RhMnTe(110) slab [No. 216], 10.7 Å film
functional: HSEsol
calculated band gap: 0.00 eV

Cu5CoTi6(010) slab [No. 35], 6.5 Å film
functional: HSE06
calculated band gap: 0.00 eV

AuSr6Ba2 [No. 225], Ba_i^× center, 36-atom cell
functional: PBEsol
D(E) averaged from about 0.4 eV below to about 0.4 eV above E_F: 1.258 states/eV per atom

CaPb2SnTe2S2 [P2/m]
functional: r2SCAN
remark: doubtful: the gap is so narrow that the bands may be inverted
average electron effective mass: 0.19 mₑ

RbNaHgF6 [P312]
functional: r2SCAN+D4
remark: doubtful: the average over energy may be far from the value at the Fermi level itself, and can even change the other way
D(E) averaged from about 0.4 eV below to about 0.4 eV above E_F: 0.623 states/eV per atom

CoCa5O6 [No. 12], F_O center (site 2 of 2), 1 in 18
functional: HISS
calculated HOMO-LUMO energy gap ΔE_HL: 2.078 eV
total spin magnetic moment of the cell: 8 Bohr magnetons
largest local magnetic moment (spin contribution): 2.774 Bohr magnetons

La2Pd2SiAs [P-6m2], (11-20) surface, 4.3 Å film
functional: HSE06
vacuum work function: 3.65 eV

BaTl2W2O8 [R-3m]
functional: LDA
remark: doubtful: it includes the strain energy of another functional's geometry
E_f: -2.35 eV/atom